First-principles data

crystal & symmetry & system & method & remark & result \\
\hline
NaCl-type LaTe & - & - & DFT-r2SCAN & - & density of states within about 0.2 eV of the Fermi level 0.676 states/eV per atom; mean Fermi velocity 6.690 10⁵ m/s \\
ordered Sn$_{0.5}$Ge$_{0.5}$Sb$_{2}$Te$_{4}$ & C2/m & -2.4% biaxial strain in the (100) plane & DFT (LDA) & - & density of states within about 0.4 eV of the Fermi level 0.435 states/eV per atom \\
CoCu$_{2}$ & I4/mmm & +2% biaxial strain in the (110) plane, other dimensions held & WC & - & net moment 0.54 μB/atom \\
RbAu & Pm$\bar{3}$m & +2.25% biaxial strain in the (001) plane & DFT-PBE & - & mean electronic relative permittivity 5.114 \\
Sn5Ge2Si3 & R3m & - & PET-MAD-S 1.6 (machine-learned potential) & - & shear modulus (Hill average) 27.21 GPa; Young's modulus (Hill average) 69.76 GPa; elastic constant C11 91.77 GPa; elastic constant C12 34.72 GPa; elastic constant C13 30.64 GPa; elastic constant C33 104.2 GPa \\
ordered Ga$_{0.25}$Sc$_{0.25}$In$_{0.5}$N & Cm & - & DFT-r2SCAN & - & mean electron mass 0.16 m_e \\
ordered Ta$_{0.2}$Nb$_{0.8}$N & P$\bar{6}$m2 & -1% uniaxial strain along [11-20] & DFT-r2SCAN & - & mean transverse strain 0.218 % \\
ordered HfS$_{0.25}$Se$_{1.5}$Te$_{0.25}$ & Pm & - & PBE0 & doubtful: the run may have ended in a false, metastable or unconverged electronic or spin state & calculated band gap 0.00 eV \\